Simulation summary

Hf6C5O [C2/m]
functional: r2SCAN+SOC
remark: doubtful
electronic density of states near the Fermi level (within about 0.4 eV): 0.198 states/eV per atom

ruthenium platinum nickel germanide RuPt4NiGe4 [Amm2], neutral V(Ge) (next to 1 Ni and 6 Pt), cell size N_atoms = 30
functional: hybrid DFT (HSE06)
electronic density of states near the Fermi level (within about 0.4 eV): 0.281 states/eV per atom